DFT results

Calculations on BaCaSn2Zn2 in No. 164 with DFT-PBEsol yield a formation energy of -0.55 eV per atom. With rev-vdW-DF2, we obtain for pyrite lithium superoxide(001) surface (4.8 Å thick film) a density of states within about 0.2 eV of the Fermi level of 0.926 states/eV per atom. Calculations on a nitrogen dopant on an oxygen site (site 3 of 5) in magnesium chromate in No. 12 (1-in-32 replacement) with MS0 (remark: doubtful: it includes the strain energy of another functional's geometry) yield a substitution energy of 4.54 eV. With DFT-HSE06, we obtain for Au2GaMn in No. 225 a density of states within about 0.2 eV of the Fermi level of 0.279 states/eV per atom, a spin polarisation near the Fermi level of -21.76 % and a largest spin moment on one atom of 4.391 μB. Calculations on the (001) surface of Y2Pd2Cu3 in C2/m (11.8 Å film) with DFT-PBEsol yield a surface energy of 1.49 J/m². With DFT (LDA), we obtain for HKNaP(11-20) surface in No. 156 (12.4 Å thick film) (remark: doubtful: it includes the strain energy of another functional's geometry) a surface energy of 0.40 J/m². With SevenNet-l3i5 (machine-learned potential), we obtain for As2La4PSb in No. 65 a volume of 30.5 Å³ per atom. Calculations on a two-dimensional crystal of C2FKO6Pb2 in No. 194 (1 ML) with vdW-DF-C09 yield an ionization potential of 5.09 eV. With DFT-PBEsol, we obtain for a neutral titanium-on-bismuth antisite defect in BiPd6Ti in No. 123 (32-atom supercell, referenced to the pure elements) a formation energy of -1.51 eV. With PBEsol+DMFT, we obtain for CoFe2Se4(010) surface in No. 12 (3.5 Å thick film) a largest lasting moment of a d shell in the paramagnet of 1.245 μB, a largest instantaneous moment of a d shell of 2.207 μB and a mass enhancement of the quasiparticles of 2.308. With DFT-HSE06, we obtain for Al2Mg3Pd4(10-10) surface in No. 164 (11.3 Å thick film) a density of states within about 0.2 eV of the Fermi level of 0.285 states/eV per atom. With DFT-PBEsol, we obtain for Co3Ni2Pd(11-20) surface in No. 156 (5.1 Å thick film) a surface energy of 2.41 J/m². Calculations on a neutral vacancy on the nitrogen sublattice (site 2 of 3) in Al4In2N3P3 in No. 156 (48-atom supercell, referenced to the pure elements) with DFT-PBEsol yield a formation energy of 2.23 eV. Calculations on KSTl(100) surface in No. 11 (16.7 Å thick film) with DFT-r2SCAN yield a surface energy of 0.20 J/m². With DFT-PBEsol, we obtain for BaPt3As in Cmcm a density of states within about 0.2 eV of the Fermi level of 0.487 states/eV per atom, a shear modulus (Hill average) of 38.48 GPa, a Young's modulus (Hill average) of 105.4 GPa, a Poisson's ratio (Hill average) of 0.370, a longitudinal speed of sound in a polycrystal of 3.735 km/s and a transverse speed of sound in a polycrystal of 1.697 km/s. Calculations on a zinc dopant on a nickel site in MnN2Ni in No. 122 (1-in-8 replacement) with TM (remark: doubtful: it includes the strain energy of another functional's geometry) yield a substitution energy of 0.13 eV. Calculations on Al substituting for Cu in chalcopyrite CuGaS2 in I-42d (1 in 10) with DFT-PBEsol yield a substitution energy of 1.81 eV. Calculations on C4Ca2Fe3Mn in No. 5 with DFT-PBEsol yield a density of 5.306 g/cm³, a mean distance to the nearest neighbour of 2.039 Å, a lattice constant a of 5.781 Å, a lattice constant b of 9.162 Å, a lattice constant c of 5.052 Å and a β of the conventional cell of 124.9 °. Calculations on a neutral tin-on-iron antisite defect in Fe3Sn7 in No. 229 (40-atom simulation cell) with r2SCAN+rVV10 yield a computed gap between filled and empty levels of 0.000 eV. With MACE-MPA-0 (machine-learned potential), we obtain for a magnesium dopant on a niobium site in beta-diniobium carbide (1-in-18 replacement) a substitution energy of 1.52 eV. Calculations on Bi substituting for Ge in Sc2GeSe4 in I41/amd (1 in 4) with MS-PBEl (remark: doubtful: it includes the strain energy of another functional's geometry) yield a substitution energy of 0.75 eV. With DFT-r2SCAN, we obtain for RbCl2F in Cm (remark: doubtful) a hole mass (harmonic mean over directions) of 4.430 m_e. With mTASK, we obtain for a selenium dopant on an oxygen site (6-fold site) in Na6O9S2 in No. 139 (1-in-18 replacement) an onset of strong absorption (10 per μm) of 8.528 eV, a reflectance at 589 nm of 3.099 %, a refractive index at 589 nm of 1.427, an extinction coefficient at 589 nm of 0.000, a refractive index at 193 nm of 1.542 and an extinction coefficient at 193 nm of 0.003. With DFT-HSE06, we obtain for a tin dopant on a magnesium site (next to 4 Mg and 12 Zn) in Mg3TiZn8 in No. 156 (1-in-9 replacement) a substitution energy of 0.59 eV. With DFT (LDA), we obtain for MoRu3V2(101) surface in No. 123 (11.1 Å thick film) a net magnetic moment of 0.11 μB per atom. Calculations on Ta12FeOsRu2 in Cm with MACE-MPA-0 (machine-learned potential) yield a shear modulus (Hill average) of 78.92 GPa, a Young's modulus (Hill average) of 214.4 GPa, a highest zone-centre vibration of the computed cell of 188.1 cm⁻¹, an energy of mixing from Ta6FeRu and Ta6OsRu in the C2/m structure of -1.121 meV/atom, a Poisson's ratio (Hill average) of 0.358 and a longitudinal speed of sound in a polycrystal of 4.705 km/s. With DFT-PBEsol, we obtain for the (110) surface of Zr4PtAg in P4/mmm (9.4 Å film) a computed band gap of 0.00 eV. Calculations on Al4Cu(110) surface in No. 139 (8.0 Å thick film) with DFT-PBEsol yield a surface energy of 1.17 J/m². With DFT-r2SCAN, we obtain for KOTl(010) surface in No. 12 (7.2 Å thick film) a computed band gap of 1.72 eV. Calculations on a mercury dopant on a zinc site in CdMgO4Zn2 in No. 25 (1-in-8 replacement) with vdW-DF-C09 (remark: doubtful: it includes the strain energy of another functional's geometry) yield a substitution energy of 2.28 eV. With optPBE-vdW, we obtain for the (110) surface of Sc5RuAl4 in P4/mmm (7.0 Å film) (remark: doubtful: it includes the strain energy of another functional's geometry) a surface energy of 1.54 J/m². Calculations on Ni5Ru in No. 59 with DFT-PBEsol yield a volume of 10.9 Å³ per atom.